SOGGA11 predicts that a neutral missing Sb atom (site 1 of 3) in Sr2CaPd3Sb4 in P-4m2, no. 115 (30-atom cell) has a density of states within about 0.4 eV of the Fermi level of 0.443 states/eV per atom.
PBEsol+DMFT gives the (10-10) facet of HfZr2Co3 in P-3m1, no. 164 (3.8 Å film) a largest lasting moment of a d shell in the paramagnet of 0.161 μB, a largest instantaneous moment of a d shell of 1.450 μB and a mass enhancement of the quasiparticles of 1.196.
r2SCAN+SOC predicts that W substituting for Nb (next to 4 C and 2 N) in Ti3NbC2N2 in Pm (1 in 4) has a density of states within about 0.4 eV of the Fermi level of 0.346 states/eV per atom.
DFT-LDA gives MnPdNiGa in I-4m2, no. 119 a magnetic moment of 1.0 μB per atom.
r²SCAN predicts that a Sb-for-Sn substitution (site 1 of 2) in GdRu4Sn6 in I-42m, no. 121 (16.7% Sb) has a spin polarisation near the Fermi level of -4.42 %, a net spin moment of the cell of 7 μB and a largest spin moment on one atom of 6.812 μB.
r²SCAN predicts that a K-for-Ba substitution in BaCa3Ir in R-3m, no. 166 (1 in 7) has a density of states within about 0.4 eV of the Fermi level of 0.700 states/eV per atom.
r2SCAN+rVV10 predicts that Ni substituting for Pd (14-fold site) in MgYPd5P2 in P4/mmm (1 in 20) has a substitution energy of 1.0 eV.
HSE gives K2Li2SnTe4 in Fmm2, no. 42 (remark: doubtful: it includes the strain energy of another functional's geometry) a formation energy of -0.9 eV per atom.
r²SCAN gives a neutral Kr interstitial in Y5TeSe5 in P-1 (33-atom cell) a density of states within about 0.4 eV of the Fermi level of 0.330 states/eV per atom.
GGA-PBEsol gives a neutral missing N atom (site 1 of 3) in WMo5N3 in P3m1, no. 156 (36-atom cell) a density of states within about 0.4 eV of the Fermi level of 0.621 states/eV per atom.
r²SCAN predicts that YScPd in P31m, no. 157 has a density of states within about 0.4 eV of the Fermi level of 1.008 states/eV per atom.
SevenNet-l3i5 (machine-learned potential) predicts that Zr4Zn6Al3Sn3 in Fmmm has a bulk modulus of 85 GPa.
HSE predicts that the (010) surface of TiIrGe in Pnma (3.9 Å film) (remark: doubtful: it includes the strain energy of another functional's geometry) has a surface energy of 1.9 J/m².
r²SCAN gives LaAlGeO5 in C2/c, no. 15 a volume of 12 Å³ per atom.
BEEF-vdW gives Nb substituting for Ta in Ta2PdSe6 in C2/m (1 in 6) a substitution energy of -0.1 eV.
r2SCAN+D3(BJ)-ATM+SOC predicts that a neutral missing Mg atom in SrMg2Pd in Cmcm, no. 63 (32-atom cell, from the pure elements) (remark: doubtful: it includes the strain energy of another functional's geometry) has a formation energy of 1.3 eV.